optB88-vdW//rev-vdW-DF2 predicts that the reaction TaBr3* → TaBr2* + Br* on Si-terminated TaSi2(10-12) (remark: the same calculation in rev-vdW-DF2 missed its lab check; the surface itself rearranges) has a transition-state energy relative to the adsorbed reactant of 0.31 eV.
RPBE//rev-vdW-DF2 gives Ir(CH2CHCH2)(CO)2* → Ir(CH2CHCH2)(CO)* + CO* on Si-terminated IrSi(011) (lattice parameters b < a < c) (remark: the barrier may be too low, as DFT didn't follow the whole path) a transition-state energy relative to the adsorbed reactant of 0.49 eV.
rev-vdW-DF2 gives HCN(ads) → CN(ads) + H(ads) on the Co(0001) surface (remark: this method missed its lab check) a transition-state energy relative to the adsorbed reactant of 0.93 eV and an apparent activation energy relative to the gas-phase reactant of -0.98 eV.
rev-vdW-DF2 gives Si3H8(a) → SiH3SiHSiH3(a) + H(a) on the Si-terminated (110) face of Mo3Si (remark: this method missed its lab check; it probably has a faster way to split) a transition-state energy relative to the adsorbed reactant of 0.43 eV and an apparent activation energy relative to the gas-phase reactant of -1.73 eV.
rev-vdW-DF2 predicts that MoO2Br(a) → MoO2(a) + Br(a) on the Si-terminated (112) face of the tetragonal polymorph of MoSi2 (remark: this method missed its lab check; the surface itself rearranges) has a transition-state energy relative to the adsorbed reactant of 0.18 eV.
optB88-vdW//rev-vdW-DF2 gives the SiH2Cl_ads → SiH2_ads + Cl_ads step on the Ru/Si-terminated surface of CsCl-type RuSi(110) (remark: the same calculation in rev-vdW-DF2 missed its lab check) a transition-state energy relative to the adsorbed reactant of 0.84 eV.
rev-vdW-DF2 predicts that Al(CH3)* dissociation into Al* and CH3* on Rh(111) (remark: this method missed its lab check) has a transition-state energy relative to the adsorbed reactant of 0.97 eV.
rev-vdW-DF2 gives the reaction NH3* → NH2* + H* on Ru(0001) precovered with 2.0 tmm per nm² (1.02 nm² cell, tmm: trimethylenemethane) (remark: this method missed its lab check on clean surfaces' barriers) a transition-state energy relative to the adsorbed reactant of 1.09 eV, a reverse barrier referenced to the products adsorbed separately of 1.48 eV and a coverage-induced shift of the transition-state energy from its clean-surface value, both relative to the gas phase of 0.19 eV.
optB88-vdW//rev-vdW-DF2 gives the reaction Mo(PhEt)* → Mo* + PhEt* on Mo(321) (PhEt: ethylbenzene) (remark: the same calculation in rev-vdW-DF2 missed its lab check; the barrier may be too low, as DFT didn't follow the whole path) a transition-state energy relative to the adsorbed reactant of 0.81 eV.
optB88-vdW//rev-vdW-DF2 predicts that CH2CHNH2* dissociation to CHCHNH2* + H* on the NiAl(110) surface exposing both Al and Ni (remark: the same calculation in rev-vdW-DF2 missed its lab check) has a transition-state energy relative to the adsorbed reactant of 0.79 eV and an apparent activation energy relative to the gas-phase reactant of -0.02 eV.
rev-vdW-DF2 gives cleavage of hydrogen from surface-bound CF2CCHC(CF2)OH, with CF2CCHC(CF2)O and H both staying adsorbed, on θ-CuAl2(001) terminated by aluminum (remark: this method missed its lab check) a transition-state energy relative to the adsorbed reactant of 0.81 eV and an apparent activation energy relative to the gas-phase reactant of -2.47 eV.
RPBE//rev-vdW-DF2 gives the reaction cyclo[C(CH2CH3)CH2CH2CHCH]* → EtCpH* + H* on Ir(111) (EtCpH: 1-ethylcyclopentadiene) a transition-state energy relative to the adsorbed reactant of 0.40 eV.
rev-vdW-DF2 predicts that HCHO(a) → CH2(a) + O(a) on the Si-terminated (111) face of NiSi2 (remark: this method missed its lab check) has a transition-state energy relative to the adsorbed reactant of 1.02 eV and an apparent activation energy relative to the gas-phase reactant of -0.45 eV.
optB88-vdW//rev-vdW-DF2 gives the transfer of one chlorine atom from adsorbed MoNCl to the Mo/N-terminated β-Mo2N(001) surface to leave adsorbed MoN (remark: the same calculation in rev-vdW-DF2 missed its lab check; the saddle has no imaginary mode on a rigid slab) a transition-state energy relative to the adsorbed reactant of 0.72 eV.
r2SCAN+rVV10//rev-vdW-DF2 predicts that the transformation of surface-bound Ti(NH3)Cl2 into surface-bound Ti(HCl)(NH2)Cl on the nitrogen/titanium-terminated (100) face of TiN (remark: the same calculation in rev-vdW-DF2 missed its lab check) has a transition-state energy relative to the adsorbed reactant of 1.68 eV.
RPBE//rev-vdW-DF2 predicts that SiH3OC(CH3)(CHC(CH3)(O))_ad → acac_ad + SiH3_ad on CoSi2(111) (Si termination) (acac: acetylacetonate) (remark: a lower, chelated state may have been missed; the reactant is unbound in this method, so this means little) has a transition-state energy relative to the adsorbed reactant of 0.39 eV.
RPBE//rev-vdW-DF2 gives the reaction AlH(CH3)I* → AlHI* + CH3* on Al-terminated Al3Ta(110) (remark: the saddle has no imaginary mode on a rigid slab) a transition-state energy relative to the adsorbed reactant of 0.87 eV and an apparent activation energy relative to the gas-phase reactant of -0.53 eV.
optB88-vdW//rev-vdW-DF2 gives CCN* dissociation to C2* + N* on the CoSi(100) surface exposing both Co and Si (remark: the same calculation in rev-vdW-DF2 missed its lab check) a transition-state energy relative to the adsorbed reactant of 1.47 eV.
optB88-vdW//rev-vdW-DF2 predicts that Ru(C2H5)F4(a) → Ru(C2H4)F4(a) + H(a) on the Al-terminated (100) face of RuAl (remark: the same calculation in rev-vdW-DF2 missed its lab check) has a transition-state energy relative to the adsorbed reactant of 2.31 eV.
RPBE//rev-vdW-DF2 gives AlH(CH3)2Br(ads) → AlH(CH3)Br(ads) + CH3(ads) on mixed-terminated (Al/Sc) Al3Sc(111) (remark: only an estimate, as no saddle converged; further bonds break past the saddle) a transition-state energy relative to the adsorbed reactant of 1.08 eV.
r2SCAN+rVV10//rev-vdW-DF2 predicts that the reaction Ni(EtCp)* → Ni* + (EtCp)* on Ni(111) (remark: the same calculation in rev-vdW-DF2 missed its lab check; the saddle has no imaginary mode on a rigid slab; DFT didn't follow the whole path) has a transition-state energy relative to the adsorbed reactant of 0.67 eV.
optB88-vdW//rev-vdW-DF2 predicts that dissociation of adsorbed SiHCl into SiCl* and H* on Si-terminated C54 TiSi2(111) (remark: the same calculation in rev-vdW-DF2 missed its lab check) has a transition-state energy relative to the adsorbed reactant of 0.63 eV.
optB88-vdW//rev-vdW-DF2 predicts that the dissociation of CH3CH2CH* into CH3CH2C* and H* on the Si-terminated TiSi(210) surface (lattice parameters b < c < a) (remark: the same calculation in rev-vdW-DF2 missed its lab check) has a transition-state energy relative to the adsorbed reactant of 0.97 eV.
rev-vdW-DF2 gives the breakup of adsorbed Al(CH3CH(CH2)CH3)Cl into surface-bound AlCl and CH3CH(CH2)CH3 fragments on the Al/Rh-terminated (110) face of RhAl (remark: this method missed its lab check) a transition-state energy relative to the adsorbed reactant of 0.45 eV.